First-principles data

HSE06+SOC gives electrons in Zn2SnSiAs4 in I-42m a 600 K Seebeck coefficient when doped to 1e+18 carriers per cubic centimeter of -442 uV/K, a 600 K Seebeck coefficient when doped to 1e+19 carriers per cubic centimeter of -250 uV/K and a 600 K Seebeck coefficient when doped to 1e+20 carriers per cubic centimeter of -99 uV/K.